First-principles data

We ran r2SCAN + T-matrix and Boltzmann transport on an Au atom occupying a Si lattice site in zincblende Ge0.5Si0.5 (ordered structure, -1 charge state, electron-phonon scattering neglected) (remark: this method missed its lab check on dopants that give free carriers; rough, as its electronic state depends on the k-points; the real, disordered material conducts heat much less well; sensitive to a small gap between the defect's levels) and found that its threshold defect concentration (lowering the lattice thermal conductivity at 300 K by 10%) is 3.6e+17 cm⁻³ and its threshold defect concentration (lowering the lattice thermal conductivity at 300 K by 50%) is 1.1e+19 cm⁻³.

When a Cr atom occupying a Ga lattice site in rhombohedral ZnInGaO4 (indium gallium zinc oxide) [R3m] (ordered host, defect charge +1, spin moment 2 μ_B per defect, carrier scattering of phonons omitted, direction-averaged) is calculated with r2SCAN + T-matrix and Boltzmann transport (remark: this method missed its lab check on dopants that give free carriers; the defect's scattering is probably a little low; leaves out scattering by the defect's spin or reorientation; the real, disordered material conducts heat much less well), the threshold defect concentration (lowering the lattice thermal conductivity at 300 K by 10%) is 3.3e+20 cm⁻³.

When Cr on Mg's site in MgO [Fm-3m] (charge +1, 3 unpaired electrons, no free-carrier scattering) is calculated with r2SCAN + T-matrix and Boltzmann transport (remark: this method missed its lab check on dopants that give free carriers; the defect's scattering is probably a little low; leaves out scattering by the defect's spin or reorientation), the threshold defect concentration (lowering the lattice thermal conductivity at 300 K by 10%) is 1.1e+20 cm⁻³.

When interstitial B in diamond-cubic Ge [Fd-3m] (charge +1, no free-carrier scattering) is calculated with HSE06 (partly with r2SCAN force constants) + T-matrix and Boltzmann transport (remark: the same calculation in r2SCAN missed its lab check on dopants that give free carriers; from a small supercell, whose images affect the defect strongly), the threshold defect concentration (lowering the lattice thermal conductivity at 300 K by 10%) is 1.5e+19 cm⁻³ and the threshold defect concentration (lowering the lattice thermal conductivity at 300 K by 50%) is 4.8e+20 cm⁻³.

When the N interstitial in cubic diamond (carbon) (neutral charge state with 1 unpaired electron) is calculated with r2SCAN + T-matrix and Boltzmann transport (remark: this method missed its lab check; leaves out scattering by the defect's spin or reorientation), the threshold defect concentration (lowering the lattice thermal conductivity at 300 K by 10%) is 2.6e+18 cm⁻³ and the threshold defect concentration (lowering the lattice thermal conductivity at 300 K by 50%) is 4e+19 cm⁻³.

When Mg on B's site in BN [F-43m] (charge +1, 2 unpaired electrons, no free-carrier scattering) is calculated with PBEsol (partly with r2SCAN force constants) + T-matrix and Boltzmann transport (remark: the same calculation in r2SCAN missed its lab check on dopants that give free carriers; the defect's scattering is probably a little low; leaves out scattering by the defect's spin or reorientation; rough, as its spin state depends on the k-points), the threshold defect concentration (lowering the lattice thermal conductivity at 300 K by 10%) is 3.3e+18 cm⁻³ and the threshold defect concentration (lowering the lattice thermal conductivity at 300 K by 50%) is 6.4e+19 cm⁻³.

We ran PBEsol (partly with r2SCAN force constants) + T-matrix and Boltzmann transport on Zn on Ga's site in alpha-Ga2O3 [R-3c] (charge -1, no free-carrier scattering, averaged over directions) (remark: the same calculation in r2SCAN missed its lab check on dopants that give free carriers; the defect's scattering is probably a little low) and found that its threshold defect concentration (lowering the lattice thermal conductivity at 300 K by 10%) is 4.7e+20 cm⁻³.

We ran r2SCAN + T-matrix and Boltzmann transport on a Hf atom occupying a Si lattice site in 3C-silicon carbide (electrically neutral) (remark: this method missed its lab check) and found that its threshold defect concentration (lowering the lattice thermal conductivity at 300 K by 10%) is 1.5e+18 cm⁻³ and its threshold defect concentration (lowering the lattice thermal conductivity at 300 K by 50%) is 3.8e+19 cm⁻³.

We ran HSE06 (partly with r2SCAN force constants) + T-matrix and Boltzmann transport on a vanadium atom occupying an In lattice site in bixbyite indium(III) oxide [Ia-3] (+2 charge state on the C2 indium site, excluding phonon scattering by free carriers) (remark: the same calculation in r2SCAN missed its lab check on dopants that give free carriers; the defect's scattering is probably a little low) and found that its threshold defect concentration (lowering the lattice thermal conductivity at 300 K by 10%) is 4.2e+19 cm⁻³ and its threshold defect concentration (lowering the lattice thermal conductivity at 300 K by 50%) is 8.7e+20 cm⁻³.

When La on Al's site in zinc-blende AlAs [F-43m] (neutral) is calculated with r2SCAN + T-matrix and Boltzmann transport (remark: this method missed its lab check), the threshold defect concentration (lowering the lattice thermal conductivity at 300 K by 10%) is 1.7e+18 cm⁻³ and the threshold defect concentration (lowering the lattice thermal conductivity at 300 K by 50%) is 2.5e+19 cm⁻³.

When a Pb atom occupying a Ga lattice site in zincblende gallium(III) arsenide [F-43m] (charge state +1, free-carrier scattering neglected) is calculated with HSE06 (partly with r2SCAN force constants) + T-matrix and Boltzmann transport (remark: the same calculation in r2SCAN missed its lab check on dopants that give free carriers; the defect's scattering is probably a little low; from a small supercell, whose images affect the defect strongly), the threshold defect concentration (lowering the lattice thermal conductivity at 300 K by 10%) is 5.4e+18 cm⁻³ and the threshold defect concentration (lowering the lattice thermal conductivity at 300 K by 50%) is 1.4e+20 cm⁻³.

We ran PBEsol (partly with r2SCAN force constants) + T-matrix and Boltzmann transport on a F atom occupying an O lattice site in baddeleyite-type hafnia (threefold-coordinated O site, +1 charge state, free-carrier scattering neglected, directionally averaged) (remark: the same calculation in r2SCAN missed its lab check on dopants that give free carriers; the defect's scattering is probably a little low; the host's anharmonic force constants fit less well than usual) and found that its threshold defect concentration (lowering the lattice thermal conductivity at 300 K by 10%) is 3e+20 cm⁻³.